Computed values

| Crystal | Symmetry | Theory | Remark | top zone-centre optical mode [1/cm] |
|---|---|---|---|---|
| yttrium iron silicide Y₂Fe₃Si | P6₃/mmc | PET-OMat-S (machine-learned potential) | without LO-TO splitting | 276 |
| CaZn2AlSi | I-4m2 | PET-OMAD-S (machine-learned potential) | without LO-TO splitting | 267 |
| Ca6IrAg5 | Cmmm | MACE-MPA-0 (machine-learned potential) | without LO-TO splitting | 188 |
| intermetallic Ti₅VGa₆ | Immm | PBEsol | without LO-TO splitting | 295 |
| intermetallic LaAg₂Al₂ | P4/nmm | PBEsol | without LO-TO splitting | 287 |
| intermetallic Sc₅Cu₄Al | P4/mmm | PBEsol | without LO-TO splitting | 288 |
| As4 Ga3 In2 P1 | Imm2 | PBEsol | without LO-TO splitting | 322 |
| mercury zinc telluride Hg₃Zn₂Te₅ | R3m | PBEsol | without LO-TO splitting | 184 |
| intermetallic CoPt₂Al₄ | R3̄m | PET-OMat-S (machine-learned potential) | without LO-TO splitting | 334 |
| gold tin antimonide Au₂SnSb | R3̄m | PBEsol | without LO-TO splitting | 121 |
| AgZn4 | I4/m | PBEsol | without LO-TO splitting | 175 |
| intermetallic ZrAuIn | P6̄2m | PET-OMat-S (machine-learned potential) | without LO-TO splitting | 175 |
| Ti4InSbN2 | P-6m2 | PBEsol | without LO-TO splitting | 590 |
| BaMgBiH | P3m1 | PBEsol | without LO-TO splitting | 975 |
| intermetallic W₂CoPt | I4/mmm | EAM (force field) | without LO-TO splitting | 194 |
| MgSbSe2Br | C2/m | SevenNet-0 (machine-learned potential) | without LO-TO splitting | 225 |
| intermetallic TiNbMoAl | P4mm | PBEsol | without LO-TO splitting | 313 |
| titanium molybdenum gallium carbide TiMo₃Ga₂C₂ | P3m1 | PET-MAD-S 1.6 (machine-learned potential) | without LO-TO splitting | 594 |
| intermetallic RhCo₂Ni | P3m1 | SevenNet-0 (machine-learned potential) | without LO-TO splitting | 287 |
| intermetallic NbMnIrAl | F4̄3m | PBEsol | without LO-TO splitting | 317 |
| intermetallic PtCu₂Al | I4̄m2 | SevenNet-l3i5 (machine-learned potential) | without LO-TO splitting | 259 |
| BaIrGe | P4/nmm | PBEsol | without LO-TO splitting | 239 |
| SrPt2Ge | P63/mmc | MACE-MPA-0 (machine-learned potential) | without LO-TO splitting | 200 |
| intermetallic La₂ScAg | P4mm | PET-OMAD-S (machine-learned potential) | without LO-TO splitting | 159 |